DFT results

crystal & system & theory & remark & highest occupied level of the slab (before adsorption, relative to vacuum) [eV] & lowest unoccupied level of the slab (before adsorption, relative to vacuum) [eV] & highest occupied level of the slab (with the molecule adsorbed, relative to vacuum) [eV] & lowest unoccupied level of the slab (with the molecule adsorbed, relative to vacuum) [eV] \\
\hline
InP(001)-(2×2):H & reaction InCl(g) → InCl* (adsorption of a growth species), one H on each dimer, 1.39 nm² cell & r2SCAN+rVV10 & its k-points omit Γ, so the gap may be too wide & -5.05 & -3.59 & -4.92 & -3.39 \\